Simulation summary

compound; system; theory; remark; barrier height from the adsorbed reactant to the transition state [eV]
the reaction CH3N* → CH2N* + H* on Mo(321); -; RPBE//rev-vdW-DF2; -; 0.62
surface reaction SiHOC(CF3)(CHC(CF3)(O))(ads) → hfac(ads) + SiH(ads) on Rh(111); hfac: hexafluoroacetylacetonate; r2SCAN+rVV10//rev-vdW-DF2; "the same calculation in rev-vdW-DF2 missed its lab check; the slab's lower magnetic state isn't used"; 0.70